compound  case  functional  remark  result
non-crystalline In–Ga–Zn oxide with [In]:[Ga]:[Zn] = 4:1:1  Zn atom (bonded to 4 O; 2.43 Å from the defect) at interstitial H (charge +1; as a hydroxyl; nearest metals Zn at 2.4 Å, Ga at 2.5 Å, In at 2.6 Å, In at 2.8 Å and In at 2.9 Å)  LAK on r2SCAN geometries  such values missed their lab check; a learned potential made the glass; the sign means little, as η is near 1  electric quadrupole interaction constant C_Q(⁶⁷Zn) -20.9 MHz
the aqueous oxidation of the Si-Sn bond of SiH2(OH)-SnH3 (a cluster model of SiGeSn) by H2O2  3 further explicit waters, etchant at 1 mol/L, multistep oxidation  ωB97M-V/C-PCM//B3LYP-D4  this method missed its lab check; the change with temperature is unreliable  log10 of the pseudo-first-order Eyring rate constant per bond in s⁻¹ at 80 °C and 1 mol/L etchant -1.3